DFT results

## ScLa3O6 [Cmc21, #36]
r²SCAN shifted to the HSE06 gap results
long-wavelength index of refraction: 1.97
high-frequency dielectric constant ε∞: 3.87
refractive index at 589 nm: 2.00
long-wavelength birefringence: 0.020
birefringence at a wavelength of 589 nm: 0.021
Abbe's number: 39